Calculated properties

compound; system; method; remark; log₁₀ of the reaction probability per gas-surface collision at 300 °C, without blocking by the layer
CH3OH* → CH3O* + H* on Mo(321) precovered with 1.2 C6H6/nm²; supercell area of 1.67 nm²; harmonic transition-state theory on rev-vdW-DF2; "this method missed its lab check on clean surfaces' barriers; any barrier to entering the layer is left out"; 0.0